DFT results

| compound | functional | remark | result |
|---|---|---|---|
| amorphous Nb–Zr–Al–Ta–O (13.4 at.% Nb, 12.8 at.% Zr, 2.8 at.% Al, 2.2 at.% Ta and 68.8 at.% O) | DFT (r2SCAN) | a learned potential made the glass | dielectric constant κ (static) 20.9 |
| amorphous GeAsTeSe (atomic ratio Ge:As:Te:Se = 15:9:26:50) | r2SCAN with HSE06's shift | a learned potential made the glass | real part of the refractive index at 1550 nm 3.015 |